According to r2SCAN, Hf3Si2 in P4/mbm, no. 127 has an E_ads(F) from r2SCAN of -2.923 eV. According to r2SCAN, the (0001) surface of Mn3Co3Ga2 in R3m has an E_ads(F) from r2SCAN of -1.534 eV. According to r2SCAN, Ti2NbSi in Cmcm, no. 63 (remark: −3.06 eV on another face) has an E_ads(F) from r2SCAN of -2.619 eV. According to r2SCAN, the (001) surface plane of Ti4MoC4 in I4/m, no. 87 has an E_ads(F) from r2SCAN of -1.759 eV. At the r2SCAN level, the (100) surface plane of Mn4Al3 in C2/m, no. 12 shows an E_ads(F) from r2SCAN of -1.817 eV. According to r2SCAN, Ta2WBe2 in P4/mbm has an E_ads(F) from r2SCAN of -2.196 eV. At the r2SCAN level, the (100) surface plane of Zr32C31 in Pm-3m, no. 221 shows an E_ads(F) from r2SCAN of -3.016 eV. According to r2SCAN, the (021) surface plane of Hf2ZrO in Cc, no. 9 has an E_ads(F) from r2SCAN of -3.242 eV. According to r2SCAN, the (111) surface plane of Ti6Ir7Al16 in Fm-3m, no. 225 has an E_ads(F) from r2SCAN of -3.199 eV. At the r2SCAN level, the (10-10) surface plane of Zr2V3Ru in P6_3/mmc, no. 194 shows an E_ads(F) from r2SCAN of -2.881 eV. At the r2SCAN level, the (001) surface plane of BaTa4O6 in P4/mmm, no. 123 shows an E_ads(F) from r2SCAN of -2.304 eV. At the r2SCAN level, the (001) surface plane of Ti5GeSi2 in Cmcm, no. 63 (slab: large) shows an E_ads(F) from r2SCAN of -2.746 eV. According to r2SCAN, the (0001) surface of HfZr3O in R-3 (slab: large) has an E_ads(F) from r2SCAN of -3.079 eV. According to r2SCAN, Zr8C3N4 in C2/m has an E_ads(F) from r2SCAN of -2.325 eV. According to r2SCAN, TiIrSi in Pnma has an E_ads(F) from r2SCAN of -1.663 eV. According to r2SCAN, the (111) surface plane of ScCu4Sn in F-43m, no. 216 has an E_ads(F) from r2SCAN of -1.328 eV. According to r2SCAN, the (001) surface plane of MoRu2 in Cmcm, no. 63 (slab: large) has an E_ads(F) from r2SCAN of -0.928 eV. According to r2SCAN, the (001) surface plane of ZrTaN in P4/nmm, no. 129 has an E_ads(F) from r2SCAN of -1.639 eV. According to r2SCAN, the (010) surface plane of Sc2Ni2Tl in Cmmm, no. 65 has an E_ads(F) from r2SCAN of -2.504 eV. According to r2SCAN, the (0001) surface plane of GaZr6N4 in P6_3/mmc, no. 194 (slab: large) has an E_ads(F) from r2SCAN of -3.153 eV. At the r2SCAN level, the (001) surface plane of Ti8FeCu3 in P4/mmm, no. 123 shows an E_ads(F) from r2SCAN of -2.605 eV. At the r2SCAN level, the (010) surface plane of ZrTiSi2 in Pmn2_1, no. 31 (slab: large) shows an E_ads(F) from r2SCAN of -2.837 eV. At the r2SCAN level, the (150) surface plane of Ti2ZnO in Cmcm, no. 63 shows an E_ads(F) from r2SCAN of -2.284 eV. According to r2SCAN, the (201) surface plane of Zr2Co2In in P4/mbm, no. 127 has an E_ads(F) from r2SCAN of -2.155 eV.